Task: estimate the r²SCAN+SOC result for the (11-20) surface of Ti2PtCuAl2 (#187) (film thickness 8.7 Å).
Answer: workfunction 4.7 eV

Q: What does DFT-LDA give for the (110) surface of Pt5Ni4Cu (#123) (film thickness 5.7 Å) (remark: doubtful: it includes the strain energy of another functional's geometry)?
A: The surface energy per unit area is 2.9 J m-2.

Task: estimate the PBEsol+D3 result for a sheet of CaMgSbI (R-3m) (2 layers).
Answer: electron effective mass 0.24 m_e

Task: estimate the r²SCAN+SOC result for the (11-20) surface of TaMoN2 (P-6m2) (5.7 Å film).
Answer: surface energy per unit area 2.5 J m-2

Task: estimate the DFT (r2SCAN) result for Ru on the Cu site (site 1 of 3) in Cu2C3S3 (#2) (substitution level 1/8).
Answer: density of electronic states g(E) within roughly 0.4 eV on either side of the Fermi level 0.214 states/eV per atom, spin polarization near the Fermi level 8.38 %, total spin moment ms of the cell 1.015 μB and maximum local spin moment 0.923 μB

Task: estimate the AM05 result for Sn on the Pt site in gamma′-Pt3Al (substitution level 1/24).
Answer: density of electronic states g(E) within roughly 0.4 eV on either side of the Fermi level 0.448 states/eV per atom

Task: estimate the DFT (r2SCAN) result for the (100) surface of Cd4FeOSe4 (#82) (film thickness 18.1 Å).
Answer: average nearest-neighbor distance 2.323 Å, film thickness measured between the outermost atomic centers 17.84 Å and minimum distance between any two atoms 2.059 Å

Task: estimate the DFT (r2SCAN) result for tetragonal YNbO4 (I41/a).
Answer: strong optical absorption onset E_onset at 10 μm⁻¹ 4.763 eV, power reflection coefficient at 589 nm 14.52 %, n(589 nm) 2.232, extinction coefficient at 589 nm 0.000, n(193 nm) 2.517 and extinction coefficient at 193 nm 0.821

Q: What does PBEsol+SOC give for a neutral Si vacancy defect (next to 3 Ge and 1 Sn) in Sn4Ge9Si3 (#1) (pure-element reservoirs, 32-atom supercell) (remark: doubtful: it includes the strain energy of another functional's geometry)?
A: The E_f is 1.1 eV.

Task: estimate the DFT (PBEsol) result for Hf on the Zr site in ZrRh3Zn2 (#164) (substitution level 1/6).
Answer: energy of substitution -0.2 eV

Task: estimate the DFT (PBEsol) result for Zn substituting for Ag (site 1 of 2) in Ba2Ag (P31m) (1 in 9).
Answer: energy of substitution 0.2 eV

Q: What does DFT-LDA give for the (010) surface of BaRh2In5 (#71) (film thickness 19.5 Å) (remark: doubtful: it includes the strain energy of another functional's geometry)?
A: The surface energy per unit area is 1.1 J m-2.

Task: estimate the DFT (r2SCAN) result for Sc2Fe3Ir (#166).
Answer: density of electronic states g(E) within roughly 0.4 eV on either side of the Fermi level 0.487 states/eV per atom, spin polarization near the Fermi level -16.22 % and maximum local spin moment 2.744 μB

Task: estimate the DFT (r2SCAN) result for Ti4N3 (I4/mmm).
Answer: density of electronic states g(E) within roughly 0.2 eV on either side of the Fermi level 0.530 states/eV per atom

Task: estimate the DFT-LDA result for the (001) surface of ScMnGe (#129) (film thickness 20.2 Å).
Answer: density of electronic states g(E) within roughly 0.2 eV on either side of the Fermi level 0.604 states/eV per atom, spin polarization near the Fermi level -27.23 % and maximum local spin moment 2.398 μB

Task: estimate the DFT (r2SCAN) result for W2P3 (C2/m).
Answer: density of electronic states g(E) within roughly 0.2 eV on either side of the Fermi level 0.302 states/eV per atom